First-principles data

1. LaTa2SiGeC [P4mm]: optB86b-vdW DOS near EF (about ±0.4 eV) 0.541 states/eV per atom